When trigonal Rb$_3$Au$_3$Zn$_4$ (10-13) (space group P-3m1) is calculated with r²SCAN, the work function φ is 2.59 eV.
When tetragonal Cu$_3$Au$_2$ (space group I4/mmm) is calculated with r2SCAN+rVV10, the volume per atom is 13.7 Å3/atom.
When tetragonal CaTiN$_2$ (112) (space group I-42d) is calculated with r²SCAN, the specific surface energy is 1.77 J m⁻².
When ScTa3S6 (space group P63/mcm) (temperature: 300) is calculated with r²SCAN, the 4ph scattering rate Γ$_{4ph}$ normalised by the total rate for heat-carrying modes at 300 K (BTE with r2SCAN force constants) is 3.1 % and the Λ$_{50}$ at 300 K (phonon BTE, r2SCAN) is 134.2 nm.
When orthorhombic AuPo$_2$Te$_3$ (space group Cmcm) is calculated with LDA, the total magnetic moment per atom is 0.00 μB per atom.
We ran HSE06+D3 on hexagonal Cs$_3$AgZnGaSb$_3$ (space group P-62c) and found that its volume per atom is 35.0 Å3/atom.
We ran r2SCAN+U on Ca2FeMo3O12 (space group C2/c) and found that its elastic shear modulus is 33 GPa and its Young's modulus is 88 GPa.
When rhombohedral ScGa(BO$_3$)$_2$ (space group R-3) is calculated with r²SCAN, the volume per atom is 9.3 Å3/atom.
When Y3N2 (space group R-3m) is calculated with r2SCAN+D4, for the best-conducting or the mean polarisation (remark: above a zero of ε1 at 0.55 eV that is too damped to count), the lowest plasmon energy for the electric field along the most conductive direction or averaged over directions is 13.13 eV.
We ran r²SCAN on tetragonal Li$_2$Ca$_3$Pr$_3$Zn$_4$ (space group P4/mmm) and found that its elastic shear modulus is 19 GPa and its Young's modulus is 47 GPa.
When hexagonal Tc$_2$N (0001) (space group P6$_3$/mmc) is calculated with r²SCAN, the work function φ is 5.75 eV.
When rhombohedral lithium vanadium disulfide (space group R3m) (temperature: 300) is calculated with Boltzmann equation in the hybrid HSE06, the mode-averaged relative phonon linewidth ⟨Γ/ω⟩ (HSE06 + BTE, 300 K) is 2.29 % and the off-diagonal share of the lattice thermal conductivity at 300 K in an HSE06 BTE calculation is 2.42 %.
We ran r²SCAN on tetragonal Cu$_2$CdSiS$_4$ (001) (space group P-42m) (remark: may be polar) and found that its specific surface energy is 1.21 J m⁻².
We ran r²SCAN on Sc5ZrN6 (space group C2/m) and found that its ρ$_{calc}$ is 4.83 g/cm³, its E$_{hull}$ (compound itself excluded from the hull) is -8 meV per atom, its atomisation energy per atom is 6.73 eV/atom and its DOS(E$_F$) is 0.13 per eV per atom.
When Be3Ti4N6 (space group R3m) is calculated with isotropic Eliashberg theory in r2SCAN, the superconducting critical temperature T$_c$ from the isotropic Eliashberg equations is 5.1 K.
When monoclinic CdZnSb$_2$ (space group P2$_1$/c) (temperature: 300) is calculated with r2SCAN+rVV10, the lattice thermal conductivity along the c axis at 300 K (BTE, r2SCAN) is 1.24 W m-1 K-1.
We ran r2SCANh on Ga2Al5P5S3 (space group Cmc21) and found that its calculated minimum direct band gap is 3.15 eV and its ρ$_{calc}$ is 2.76 g/cm³.
When monoclinic CsHgGaS$_3$ (space group C2/c) (temperature: 300) is calculated with Boltzmann equation in r2SCAN+rVV10, the r2SCAN BTE lattice thermal conductivity at 300 K, averaged over x, y and z is 0.83 W m-1 K-1, the worst-direction phonon thermal conductivity k$_{ph}$ at 300 K (Boltzmann transport, r2SCAN) is 0.38 W m-1 K-1, the ratio of maximum to minimum directional lattice thermal conductivity at 300 K from the Boltzmann transport equation with the r2SCAN functional is 2.79, the mean fractional phonon linewidth ⟨Γ/ω⟩ at T = 300 K from vdW-corrected r²SCAN is 4.4 % and the relative coherence contribution to the lattice thermal conductivity at 300 K (dispersion-corrected r2SCAN) is 30 %.
We ran r²SCAN on CaLa2C6 (space group P21/c) and found that its ΔE$_f$ is -0.32 eV/atom.
When Na10CaPdSc4In2O16 (space group P-1) is calculated with HSE06, the calculated minimum direct band gap is 4.07 eV and the calculated band gap with SOC is 4.00 eV.
We ran r2SCAN+rVV10 on orthorhombic NaPrSnSe$_3$ (010) (space group Imm2) (remark: 4f levels left out) and found that its VBM depth below vacuum is 4.68 eV.
We ran Boltzmann equation in PET-MAD, on a structure that the potential relaxed and DFT didn't on Tl2In2Ga2Te9 (space group P-4) (temperature: 300) and found that its average phonon linewidth-to-frequency ratio at 300 K from the Boltzmann transport equation with a machine-learned interatomic potential is 8.48 %.
When tetragonal Cs$_5$Na$_4$Bi (space group P4/m) is calculated with r2SCAN+rVV10, the ρ$_{calc}$ is 2.57 g/cm³, the E$_{hull}$ (compound itself excluded from the hull) is 138 meV per atom, the atomisation energy per atom is 1.17 eV/atom and the DOS(E$_F$) is 0.49 per eV per atom.
We ran r²SCAN on orthorhombic MgCoGa$_4$ (space group Pmma) and found that its ΔE$_f$ is -0.17 eV/atom.